First-principles data

(001) VTi3O8 surface (space group Immm), film 9.7 angstroms in thickness
functional: HSE06
vacuum work function: 5.82 eV

(100) Zn2HgS3 surface (space group Imm2), film 3.9 angstroms in thickness
functional: HSE06
avg. NN distance r_NN: 2.297 Å
slab thickness between the outermost nuclei: 2.265 Å
shortest nearest-neighbor distance: 2.258 Å

ordered In0.6Ga0.4Te (space group I4/mmm)
functional: PBEsol
remark: without LO-TO splitting
highest Γ-point phonon frequency: 129 cm-1

Cu6Ni (space group C2/m)
functional: MACE-MPA-0 (machine-learned potential)
lowest zone-center optical phonon frequency (negative if imaginary): 104.5 cm-1

hcp Ru (space group P63/mmc)
functional: HSE06
density of states within about 0.4 eV of the Fermi energy: 0.629 states/eV per atom

LaTiPO (space group P4/nmm)
functional: WC
density of states within about 0.4 eV of the Fermi energy: 0.512 states/eV per atom

Ga7P3AsSb3 (space group Cm), v_Ga^0 center (site 7 of 7), 42-atom supercell, referenced to the pure elements
functional: HSE06
remark: doubtful: it includes the strain energy of another functional's geometry
E_f: 2.83 eV

AlPd2Ba (space group R-3m), Pd_Al^0 center, 52-atom host supercell
functional: r2SCAN
average outward displacement of the defect's nearest neighbors: 0.076 Å
maximum host-atom displacement: 0.105 Å